Calculations on defect complex V_O + 2 F near the heterointerface of an amorphous HfO2 film on amorphous InGaZn4O7 (0.2 Å into the amorphous HfO2 from interface 1) with r2SCAN meta-GGA (remark: one site in one model; the defect moves or rebonds away from this site; a lower structure may be missing; not checked against measurements) yield a binding energy (positive if bound) relative to 2 separate atoms of interstitial F 4.1 Å into the amorphous HfO2 (Fermi level at the VBM of amorphous InGaZn4O7) of -2.83 eV, a binding energy (positive if bound) relative to 2 separate atoms of interstitial F 4.1 Å into the amorphous HfO2 (Fermi level at mid-gap of amorphous InGaZn4O7) of -0.56 eV and a binding energy (positive if bound) relative to 2 separate atoms of interstitial F 4.1 Å into the amorphous HfO2 (Fermi level at the CBM of amorphous InGaZn4O7) of -0.56 eV.